First-principles data

Task: estimate the r2SCAN meta-GGA result for the (011) surface of Ag₈PbMg₁₆CdGa₆S₃₂ (P1) (remark: perhaps lowered by a distortion).
Answer: surface energy per unit area 0.53 J/m²